Computed values

## orthorhombic SnPbCu2SeTe3 (Ama2), in the Cu2CdSnSeTe3 lattice
r2SCAN meta-GGA results
calculated bandgap: 0.73 eV